Calculated properties

dititanium carbide (Ti$_{2}$C) (space group P$\bar{3}$m1, #164); optB88-vdW; density of electronic states g(E) within roughly 0.4 eV on either side of the Fermi level: 0.894 states/eV per atom
Pt1 Ru1 V2 (space group Pmmm, #47), 1/1 superlattice; PBEsol; density of electronic states g(E) within roughly 0.4 eV on either side of the Fermi level: 1.162 states/eV per atom; G$_{H}$: 80.87 GPa; Young's modulus E in the Hill approximation: 220.4 GPa; isotropic Poisson ratio (VRH): 0.362; isotropic aggregate V$_{P}$: 5.538 km s⁻¹; polycrystalline shear wave velocity: 2.572 km s⁻¹
Au1 Cd4 Rh1 (space group P4/mmm, #123); HSE06; density of electronic states g(E) within roughly 0.4 eV on either side of the Fermi level: 0.279 states/eV per atom
S4 Sn1 Ti1 (space group C2/m, #12); rev-vdW-DF2; density of electronic states g(E) within roughly 0.4 eV on either side of the Fermi level: 0.256 states/eV per atom
Li4 Re1 S6 W1 (space group R32, #155), 2/2 superlattice; LDA; density of electronic states g(E) within roughly 0.4 eV on either side of the Fermi level: 0.467 states/eV per atom
WPd2Au (space group R-3m); r2SCAN+D3(BJ)-ATM; density of electronic states g(E) within roughly 0.4 eV on either side of the Fermi level: 0.700 states/eV per atom
Al1 O1 Ti2 (space group P6$_{3}$/mmc, #194); HSE06; density of electronic states g(E) within roughly 0.4 eV on either side of the Fermi level: 0.457 states/eV per atom
ordered CsCdP$_{0.5}$Sb$_{0.5}$ (space group P4mm, #99); PBEsol; density of electronic states g(E) within roughly 0.4 eV on either side of the Fermi level: 0.095 states/eV per atom
In1 Pd3 (space group Pm$\bar{3}$m, #221); r2SCAN+rVV10; density of electronic states g(E) within roughly 0.4 eV on either side of the Fermi level: 0.727 states/eV per atom
Nb5 Pd1 (space group P4/mmm, #123); r²SCAN; density of electronic states g(E) within roughly 0.4 eV on either side of the Fermi level: 1.001 states/eV per atom
Fe1 N4 Ru1 (space group P2/m, #10), 1/1 superlattice; r²SCAN; density of electronic states g(E) within roughly 0.4 eV on either side of the Fermi level: 0.544 states/eV per atom
Mn1 Ni1 Zr8 (space group C2/m, #12), 1/1 superlattice; r²SCAN; density of electronic states g(E) within roughly 0.4 eV on either side of the Fermi level: 1.108 states/eV per atom
SrNiPtGe (space group P2/m), 1 + 1 superlattice; rev-vdW-DF2; density of electronic states g(E) within roughly 0.4 eV on either side of the Fermi level: 0.520 states/eV per atom
S2 Se1 Sn1 Te1 Zr1 (space group Pm, #6), 2/2 superlattice; rVV10; density of electronic states g(E) within roughly 0.4 eV on either side of the Fermi level: 0.283 states/eV per atom
C6 Si3 V1 W2 (space group P3m1, #156); r²SCAN; density of electronic states g(E) within roughly 0.4 eV on either side of the Fermi level: 0.383 states/eV per atom
indium antimonide (InSb) (space group P4/nmm, #129); BEEF-vdW; density of electronic states g(E) within roughly 0.4 eV on either side of the Fermi level: 0.353 states/eV per atom